DFT results

compound	symmetry	method	remark	result
Ni3Pd5	P4/mmm	DFT (r2SCAN)	-	C11 284 GPa; C12 119 GPa; C13 165 GPa; C33 228 GPa; C44 108 GPa; C66 62.0 GPa
CaYAgTeSe2	Cmcm	r2SCAN+rVV10	elastically unstable	C11 110 GPa; C12 29.6 GPa; C13 17.7 GPa; C22 69.9 GPa; C23 23.8 GPa; C33 78.3 GPa